* orthorhombic intermetallic SrPdGa3 (Cmcm, #63): r2SCAN+rVV10 ρ_calc 6.75 g cm⁻³, energy above the lowest-energy combination of other phases -30 meV per atom, E_coh per atom 3.76 eV/atom, total DOS at the Fermi energy 0.26 per eV per atom
* La8Hf15Ir16Zn (P-4m2), no spin: DFT-r2SCAN ρ_calc 12.95 g cm⁻³, E_coh per atom 6.94 eV/atom, total DOS at the Fermi energy 0.833 per eV per atom
* hexagonal rubidium molybdenum telluride (RbMo3Te3) (P63/m, #176): r2SCAN+rVV10 ρ_calc 6.51 g cm⁻³, energy above the lowest-energy combination of other phases -75 meV per atom, E_coh per atom 4.35 eV/atom
* cubic titanium platinum antimonide (Ti6PtSb) (Pm-3, #200): DFT-PBEsol ρ_calc 7.74 g cm⁻³, energy above the lowest-energy combination of other phases -8 meV per atom, total DOS at the Fermi energy 0.77 per eV per atom
* CuCrP2Te6 (C2): r2SCAN+rVV10 ρ_calc 5.65 g cm⁻³, energy above the lowest-energy combination of other phases 103 meV per atom, E_coh per atom 3.07 eV/atom
* cubic potassium tantalate: r2SCAN+rVV10 ρ_calc 7.05 g cm⁻³, energy above the lowest-energy combination of other phases -95 meV per atom, E_coh per atom 6.52 eV/atom; vs measured: density = 7.012 g/cm³ (cubic perovskite)
* tetragonal rubidium mercury oxide (Rb2HgO2) (I4/mmm, #139): DFT-r2SCAN ρ_calc 5.50 g cm⁻³, energy above the lowest-energy combination of other phases -248 meV per atom, E_coh per atom 2.68 eV/atom
* tetragonal Ag16ZnGa8Al7Te32 (I-4, #82): r2SCAN+rVV10 ρ_calc 5.69 g cm⁻³, energy above the lowest-energy combination of other phases 5 meV per atom, E_coh per atom 3.18 eV/atom, total DOS at the Fermi energy 0.18 per eV per atom
* perovskite-type LaRh3B: DFT-r2SCAN ρ_calc 9.86 g cm⁻³, energy above the lowest-energy combination of other phases -38 meV per atom, E_coh per atom 6.02 eV/atom, total DOS at the Fermi energy 0.57 per eV per atom
* tetragonal SrCa26(O2)27 (I4/mmm, #139): DFT-r2SCAN ρ_calc 3.39 g cm⁻³, energy above the lowest-energy combination of other phases 80 meV per atom, E_coh per atom 4.66 eV/atom
* HgCdTeSe (R3m): r2SCAN+rVV10 ρ_calc 6.83 g cm⁻³, energy above the lowest-energy combination of other phases 41 meV per atom, E_coh per atom 2.21 eV/atom
* orthorhombic chromium aluminum boride (Cr3AlB4) (Pmmm, #47): DFT-r2SCAN ρ_calc 5.38 g cm⁻³, energy above the lowest-energy combination of other phases -4 meV per atom, E_coh per atom 5.23 eV/atom, total DOS at the Fermi energy 0.20 per eV per atom
* Dy3Rh8Sb4 (Fm-3m): DFT-r2SCAN ρ_calc 11.09 g cm⁻³, energy above the lowest-energy combination of other phases -7 meV per atom, total DOS at the Fermi energy 0.57 per eV per atom
* tetragonal magnesium boron nitride (P4/mmm, #123): DFT-r2SCAN ρ_calc 2.81 g cm⁻³, energy above the lowest-energy combination of other phases 63 meV per atom, E_coh per atom 4.66 eV/atom; vs measured: Mg3BN3 (hexagonal, Mg3BN3(I), low-pressure phase, P63/mmc): density = 2.39 g/cm³
* rhombohedral scandium carbide (Sc3C2) (R-3m, #166): r2SCAN+rVV10 ρ_calc 3.17 g cm⁻³, energy above the lowest-energy combination of other phases 52 meV per atom, E_coh per atom 6.21 eV/atom, total DOS at the Fermi energy 0.26 per eV per atom
* orthorhombic In2TeS4 (Pmma, #51): DFT-r2SCAN ρ_calc 4.10 g cm⁻³, energy above the lowest-energy combination of other phases 216 meV per atom, E_coh per atom 3.03 eV/atom
* rhombohedral intermetallic PrAgGa2 (R-3m, #166): DFT-r2SCAN ρ_calc 7.88 g cm⁻³, energy above the lowest-energy combination of other phases 132 meV per atom, total DOS at the Fermi energy 0.50 per eV per atom
* Ca3Fe2Si4O14 (C2/c): r2SCAN+U ρ_calc 3.48 g cm⁻³, energy above the lowest-energy combination of other phases 46 meV per atom
* tetragonal rubidium zirconium telluride (Rb4ZrTe4) (P42/nmc, #137): r2SCAN+rVV10 ρ_calc 3.81 g cm⁻³, energy above the lowest-energy combination of other phases -27 meV per atom, E_coh per atom 3.37 eV/atom
* Ba2TiO4 (P21/c): DFT-r2SCAN ρ_calc 5.16 g cm⁻³, energy above the lowest-energy combination of other phases -21 meV per atom, E_coh per atom 6.16 eV/atom; vs measured: density = 5.3 g/cm³ (pycnometric)
* orthorhombic indium gallium tungsten oxide (In11GaW12O48) (Cmmm, #65): r2SCAN+U ρ_calc 8.29 g cm⁻³, energy above the lowest-energy combination of other phases 2 meV per atom
* Ca2CeO4 (Pbam): DFT-r2SCAN ρ_calc 4.66 g cm⁻³, energy above the lowest-energy combination of other phases 39 meV per atom, E_coh per atom 6.18 eV/atom
* hexagonal BaZn(CO3)F2 (P63/m, #176): DFT-r2SCAN ρ_calc 4.99 g cm⁻³, energy above the lowest-energy combination of other phases -21 meV per atom, E_coh per atom 5.25 eV/atom
* tetragonal intermetallic SrAg8In4 (I4/mmm, #139): DFT-r2SCAN ρ_calc 8.63 g cm⁻³, energy above the lowest-energy combination of other phases 70 meV per atom, E_coh per atom 2.75 eV/atom, total DOS at the Fermi energy 0.32 per eV per atom